PrTe6U(001) surface in Amm2, no. 38 / r2SCAN+rVV10 / surface energy σ 0.18 J/m^2
Tl2SnAs2O6 in P-3m1 / r2SCAN+rVV10 / bulk modulus B 52 GPa
BaO3Sn in R-3, no. 148 / r²SCAN / calculated bandgap energy 3.48 eV; vs measured: BaO3Sn (cubic perovskite, Pm-3m): band gap = 2.99 eV (single crystal, 298 K, indirect, melt-grown, undoped, optical absorption)
AgGaSe2(112) surface in P-4m2, no. 115 / r2SCAN+rVV10 / ionisation energy 5.65 eV
Ga2O4Sr in P2_1/c, no. 14, Na at the Sr position (Na(Sr)) / r2SCAN, against HSE06's band edges / acceptor level above the VBM 1.66 eV / deepest defect energy level (above the VBM or below the CBM, whichever is closer) 1.66 eV
CHf4N3 in R-3m, no. 166 / r2SCAN-L / volumetric mass density 13.37 g/cm³ / DOS at the Fermi level 0.28 per eV per atom
BeHg8Mg8Se32Zn15 in P-4, no. 81 / HSEsol / formation energy per atom -0.85 eV atom⁻¹
Ca7Ti8SnTe8O48 in P312 / r2SCANh / volumetric mass density 4.62 g/cm³ / decomposition energy (negative if stable) 35 meV per atom
CdInSbTe in R3m, no. 160 / r²SCAN / volumetric mass density 5.61 g/cm³ / decomposition energy (negative if stable) 18 meV per atom / cohesive energy (E_coh) 2.46 eV atom⁻¹
BFe5Sn2 in I4/mcm, no. 140 / r²SCAN / net spin moment 1.56 μB per atom
Ba2F20RuZr3 in P1, no. 1 / HSE / calculated minimum vertical gap between the valence and conduction bands 2.65 eV
GeHf3N(130) surface in Cmcm, no. 63 / r²SCAN (remark: on (130), with the saddle 0.25 eV below the gas) / Ea(H2(g) dissociative adsorption, r2SCAN) 0 eV
MgNi2-type Co2Ta / r²SCAN (remark: the magnetic order is undecided) / net spin moment 1.07 μB per atom
LuO6RuSr2 double perovskite(001) surface / r²SCAN (remark: may be polar) / surface energy σ 1.25 J/m^2
Al6O16Sr4W in I-43m, no. 217 / a fit to the RPA's screening (on r2SCAN's bands) / inverse screening radius 1.32 Å⁻¹
LaMgPd in P-62m, no. 189, H interstitial (H(i)) / r²SCAN / difference in total cell magnetic moment (with minus without one interstitial H atom) 0.00 μ_B
GdNO4 in Aem2, no. 39 / r²SCAN / formation energy per atom -1.76 eV atom⁻¹
CdCu2GeSe2Te2(100) surface in C2, no. 5 / r2SCAN+rVV10 / ionisation energy 4.90 eV
CeAgCd in P63/mmc / r²SCAN / shear elastic modulus 29 GPa / modulus of elasticity 73 GPa
wurtz-stannite CdCu2Se4Si / r²SCAN / calculated bandgap energy 0.79 eV
Ca2Pt3O8 in R-3m / r2SCAN+rVV10 / formation energy per atom -1.57 eV atom⁻¹
wurtzite ZnO in P63mc / DD-RSH-CAM with spin-orbit coupling / calculated bandgap energy 3.90 eV; vs measured: band gap = 3.2 eV (wurtzite)
AlDy2Ga2 in C2/m, no. 12 / r²SCAN (remark: 4f moments left out) / net spin moment 0.13 μB per atom
pyrochlore Lu2O7Ti2 / r2SCAN+U / shear elastic modulus 112 GPa / modulus of elasticity 286 GPa
Mn2NZn in Cmcm, no. 63 / r²SCAN / bulk modulus B 105 GPa
C2NbTi2(10-1) surface in C2/c, no. 15 / the study of adsorption in HSE06+D4 (starting from r2SCAN's structures) / HSE06+D4 adsorption energy of chlorine -2.97 eV
ordered Mg0.5Cd0.5Se in I-42d, no. 122 / r2SCAN+rVV10 / calculated bandgap energy 2.11 eV
Cu4Hf3Si2 in P-62m, no. 189 / r²SCAN / bulk modulus B 160 GPa
AsCePd(10-12) surface in P6_3/mmc, no. 194 / r²SCAN (remark: on (10−12), C next to Pd, O to Ce) / EFS(CO2 dissociation, adjacent fragments, r²SCAN) -1.96 eV
chrysoberyl-type BeCr2O4 / HSE / calculated bandgap energy 4.61 eV
ErSF in P4/nmm / HSE (remark: 4f levels left out) / calculated bandgap energy 2.21 eV
Zr3SnO8 in P2, (10-1) surface / r²SCAN / semilocal IP 6.77 eV / EA (semi-local DFT) 2.60 eV